Computed values

monoclinic Ba$_2$CuAgCd$_2$S$_5$ (space group Cm, monoclinic) by HISS => electron band mass 0.27 m_e
tetragonal Cs$_2$HgSiSe$_4$ (space group I$\bar{4}$, tetragonal) by DFT-r2SCAN => electron band mass 0.44 m_e
monoclinic KNa$_2$TlBr$_2$Cl$_2$ (space group P2/m, monoclinic) by DFT-PBEsol => electron band mass 0.73 m_e
Ba4SiGe3O12 (space group P1) by DFT-PBEsol => electron band mass 0.44 m_e
monoclinic Ba$_2$LaSbO$_6$ (space group C2/m, monoclinic) by PBEsol+D3 => electron band mass 0.53 m_e
rhombohedral Sr$_3$Mn$_2$O$_8$ (space group R$\bar{3}$m, rhombohedral) by DFT-r2SCAN => electron band mass 1.71 m_e
tetragonal AgMg$_2$GaO$_4$ (space group I$\bar{4}$2m, tetragonal) by DFT-PBEsol => electron band mass 0.27 m_e
monoclinic In$_2$HfCl$_2$Br$_4$ (space group C2/m, monoclinic) by DFT-r2SCAN => electron band mass 1.43 m_e
monoclinic SrCaZnS$_3$ (space group C2/c, monoclinic) by rev-vdW-DF2 => electron band mass 0.27 m_e
orthorhombic Na$_2$PbGeTe$_2$Se$_2$ (space group Fmm2, orthorhombic) by DFT (LDA) => electron band mass 0.45 m_e
orthorhombic In$_3$AlSbAs$_3$ (space group Pmm2, orthorhombic) by HSE12+SOC => electron band mass 0.05 m_e
In2Al2AsSb3 (space group Pmm2) by r2SCAN+D3(BJ)-ATM (remark: doubtful) => electron band mass 0.14 m_e